Simulation summary

According to DFT (PBEsol), Hf2Ni2SnGe (space group P-4m2) has a transverse acoustic velocity vT in polycrystalline form of 2.852 km s⁻¹ and a θD from the mean sound velocity of 365.1 K.

According to DFT (r2SCAN), CuAl3 (space group P4/mmm) has an electronic density of states near the Fermi level (within about 0.2 eV) of 0.279 states/eV per atom and a Fermi-surface average of vF of 11.51 10⁵ m/s.